DFT results

pair of neutral H and W atoms in vacuum, lowest-energy state found, with respect to the isolated atoms by scalar-relativistic r2SCAN (remark: not checked against measurements; lacks spin-orbit coupling, which matters here) → interaction energy (0.45 Å apart) 176.5 eV, interaction energy (0.5 Å apart) 130.0 eV, interaction energy (0.6 Å apart) 72.94 eV, interaction energy (0.7 Å apart) 42.31 eV, interaction energy (0.8 Å apart) 24.86 eV, interaction energy (0.9 Å apart) 14.37 eV
HfO$_2$ in the tetragonal P42/nmc structure with Nb replacing 3.12% of the cations and N replacing 1.56% of the anions, stress-free, Hf$_{31}$NbO$_{63}$N SQS supercell, one configuration by r2SCAN+rVV10 → effective coordination number of Nb 4.4, mean bond length of Nb 1.951 Å, effective coordination number of Hf 6.6, mean bond length of Hf 2.139 Å, effective coordination number of O 3.3, mean bond length of O 2.135 Å
OH-terminated amorphous HfO$_2$ (6.7 OH nm⁻²), reaction [C5H7O2]* + Ru(EtCp)2 → EtCp* + [C5H7O2]Ru(EtCp)* (Ru(EtCp)2 = bis(ethylcyclopentadienyl)ruthenium) at a full inhibitor layer of acetylacetone (enol) (bound by Hacac + OH* → C5H7O2* + H2O; 3.3 per nm²), surface cell area 1.19 nm² by rev-vdW-DF2//r2SCAN+rVV10 (remark: not checked against measurements; from a constrained structure, not a true saddle; one patch of a glass that a learned potential made) → transition-state energy (relative to the separated reactants) 3.82 eV
the reactant complex of the gas-phase abstraction Ru(EtCp)(dmpd) + CH3 → Ru(cyclo[C(CH2CH2)CHCHCHCH])(dmpd) + CH4, doublet; dmpd: 2,4-dimethylpentadienyl by ωB97X-D3(BJ) → C-H distance (bond that the reaction breaks) 1.10 Å, C-H Mayer bond order (bond that the reaction breaks) 0.96, C-H distance (bond that the reaction forms) 2.93 Å, C-H Mayer bond order (bond that the reaction forms) 0.00
amorphous In-Zn oxide (In:Zn = 1:3), Zn atom (bonded to 4 O; to 3 O without the defect; 2.63 Å from the defect) at interstitial H (charge -1; as a hydroxyl; nearest metals Zn at 2.4 Å, Zn at 2.5 Å, Zn at 2.6 Å, Zn at 2.6 Å and Zn at 2.7 Å) by LAK on r2SCAN geometries (remark: such values missed their lab check; a learned potential made the glass; it may ionize in a larger cell; metals trap two of the electrons, and in HSE06 such forms are almost never as stable as charge +1) → quadrupole coupling C_Q of ⁶⁷Zn 26.7 MHz
gas-phase reaction Sn(NEtMe)4 → SnH(NEtMe)3 + MeN=CHMe by ωB97M-V//PBE0-D3(BJ) (remark: not checked against measurements) → reaction enthalpy at 298 K 80.0 kJ/mol, Gibbs energy of reaction at 298 K and 1 bar 25 kJ/mol, Gibbs energy of reaction at 500 K and 1 bar -15 kJ/mol, Gibbs energy of reaction at 700 K and 1 bar -55 kJ/mol
regular Al–O bond near the interface between amorphous SiO$_2$ and amorphous Al$_2$O$_3$ on top of it, 0.6 Å into the amorphous Al2O3 from interface 1, total charge 0, reaction: Al-O + H2O → Al-OH + H-O by HSE06 + transition-state theory with a kT/h prefactor (remark: one path at one site in one model; the bonds that change differ from those named; an end point may not be fully relaxed; more than one step, with one saddle converged; not checked against measurements) → log10 of the zero-point-corrected forward rate per second (at 125 °C) -1.4, log10 of the zero-point-corrected forward rate per second (at 400 °C) 4.7
indium gallium oxide (amorphous, 3 In per 1 Ga), In atom (bonded to 7 O at 2.11 to 2.60 Å), no defects, quench #1 by HSE06 on r2SCAN geometries (remark: such values missed their lab check, which had only other elements; a learned potential made the glass) → quadrupole coupling C_Q of ¹¹⁵In -167 MHz
indium gallium zinc oxide (ZnInGaO$_4$) [#160], indium-site cadmium (Cd$_{In}$) by DD-RSH-CAM (remark: may be too shallow; this method missed its lab check on levels) → emission width at 300 K (electron capture at charge 0) 0.64 eV
amorphous In-Zn oxide (In:Zn = 1:5), Zn atom (bonded to 5 O; 2.34 Å from the defect) at interstitial H (charge -1; as a hydroxyl; nearest metals Zn at 2.3 Å, Zn at 2.3 Å, In at 2.5 Å, Zn at 2.6 Å and Zn at 2.6 Å) by r²SCAN (remark: not checked against measurements; a learned potential made the glass; it may ionize in a larger cell; metals trap two of the electrons, and in HSE06 such forms are almost never as stable as charge +1; includes a lasting rearrangement of the glass; without the cell's charged background, about 0.2 eV higher per unit of positive charge; with the core hole its sign may differ) → initial-state Zn 1s binding-energy shift (relative to its element's mean in the defect-free film) -0.45 eV, initial-state Zn 1s binding-energy shift (relative to the same atom without the defect) 0.14 eV
gaseous SnCl(OH)2, name: chlorodihydroxotin by B2GP-PLYP-D3(BJ)//ωB97X-D3(BJ) (remark: not checked against measurements) → vertical ionization energy 9.20 eV, adiabatic ionization energy 8.28 eV, vertical electron affinity 2.62 eV, adiabatic electron affinity 3.47 eV, anion vertical detachment energy 4.13 eV
ruthenium metal (Ru) [#194], freestanding (10-10) thin film (t = 2.35 nm), 20 atomic planes, both surfaces ending in Ru 0.78 Å above the adjacent plane as cut by PBEsol on rescaled r2SCAN geometries (remark: functionals differ widely on its moments) → largest atomic magnetic moment 0.16 μB, lowest atomic magnetic moment (negative if opposed to the largest) -0.16 μB, net sum of the atomic magnetic moments (per 20-atom cell) 0.00 μB